Calculated properties

rev-vdW-DF2//r2SCAN+rVV10 predicts that the reaction In-O-H* + SiMe3(NMe2) → In-O-SiMe3* + HNMe2 (next cycle's ligand exchange; following O-H* + InMe3 → O-InMe2* + CH4 and then O-InMe2* + H2O → O-InMe(OH)* + CH4 and then O-InMe(OH)* + H2O → O-In(OH)2* + CH4; the grafted In is bonded to one O and one OH of the surface) on α-cristobalite SiO2(101) with 4.9 single silanols per nm² (1.63 nm² cell) (remark: r2SCAN+rVV10 missed its lab check on barriers; a higher saddle may lie on the way; a lower path may exist; the saddle covers only a later part of the step; the starting surface has a lower form) has an E(TS) − E(adsorbed reactants) of 0.65 eV, a relative energy of the TS (separated reactants = 0) of -0.21 eV and an effective activation barrier E_eff (maximum height of any state above any preceding state, desorption included) of 0.87 eV.